Simulation summary

compound  system  method  remark  log10 of the uptake rate on W(110) over that on Si3N4 (150 °C)  log10 of the uptake rate on W(110) over that on Si3N4 (250 °C)  log10 of the uptake rate on W(110) over that on Si3N4 (350 °C)
W(110) (bare) against a-Si3N4 terminated by NH2 at 4.3 per nm² and NH at 4.3 per nm²  initial uptake of tetrakis(dimethylamido)molybdenum after the inhibitor aniline (100 Pa; a full layer wherever it stays), precursor pressure at the surface 10 Pa  transition-state theory on r2SCAN+rVV10 (no better than guessing on published processes)  this method missed its lab check on sticking probabilities; first steps on ideal surfaces, not a film's selectivity; one patch of a glass that a learned potential made; the reference surface relaxed to a lower form; the slab has a lower form; this approach missed its lab check on selectivity; uptake on W(110) may be too high  0.0  -0.7  -1.1